Computed values

- CH3Br (space group P2_1/c): PET-OMat-S+D3(BJ) (machine-learned potential) formation energy from the elements -0.29 eV per atom
- Pd4NiCuSn2 (space group Pmmm): MS1 (remark: doubtful: it includes the strain energy of another functional's geometry) formation energy from the elements -0.40 eV per atom
- V2Co3NiSi6 (space group R3m): r2SCAN mean atomic volume 13.0 Å^3/atom
- YScInN3 (space group Imm2): r2SCAN+rVV10 (remark: doubtful) hole effective mass (harmonic mean over directions) 0.636 m_e
- PtPd2Tl (space group P4/mmm), under biaxial strain of +1.6% in the (001) plane: r2SCAN mean atomic volume 16.8 Å^3/atom
- Ti2Ta2N3 (space group I4/mmm), on the lattice of Ti2W2N3: PBEsol electronic DOS in a window of about ±0.2 eV centered on the Fermi energy 0.467 states/eV per atom
- K2In2S3Te (space group C2), under biaxial strain of +2% in the (010) plane: HSE06 mean atomic volume 33.3 Å^3/atom
- Pt4ZrSTe9 (space group Cm): LDA (remark: doubtful: it includes the strain energy of another functional's geometry) formation energy from the elements -0.43 eV per atom
- PbSiGe2 (space group Pmm2), under biaxial strain of -0.75% in the (001) plane: r2SCAN longest Si–neighbour distance in the first coordination sphere 2.643 Å, strain along the (001) plane normal 0.626 %
- Sr2AuSbO6 (space group C2/m), using the Sr2AuBiO6 cell parameters: r2SCAN (remark: doubtful) electron band mass 3.42 m_e
- InBi (indium bismuthide) (space group P4/nmm), uniaxially strained by +2% along [110]: LDA (remark: doubtful: the k-mesh, or the interpolation on it, may be too coarse) electronic DOS in a window of about ±0.2 eV centered on the Fermi energy 0.269 states/eV per atom, Fermi-surface average of vF 5.880 10⁵ m/s
- SbSeBr (space group P3m1), P3m1 order with 38% unlike pairs: r2SCAN+D3(BJ) mean atomic volume 30.0 Å^3/atom
- ZnSnSb2 (space group I-42d), -3% biaxial strain in the (110) plane: PBEsol mean atomic volume 29.9 Å^3/atom
- KTlIn2Cl4 (space group P2/m): HSE06 (remark: doubtful) electron band mass 0.36 m_e
- SrYFe2O5 (space group P4/mmm): PET-OMat-S (machine-learned potential) GH 56.02 GPa, VRH-averaged elastic modulus E 145.3 GPa, elastic stiffness constant C11 222.0 GPa, elastic stiffness constant C12 147.4 GPa, elastic stiffness constant C13 62.56 GPa, elastic stiffness constant C33 145.7 GPa
- TlSnSbBr6 (space group P312): SCAN+rVV10 calculated band gap 2.07 eV